DFT results

Ag2Bi2PNCl2 (R3m), at 1.5 GPa by LDA -> density of states within about 0.2 eV of the Fermi level 0.400 states/eV per atom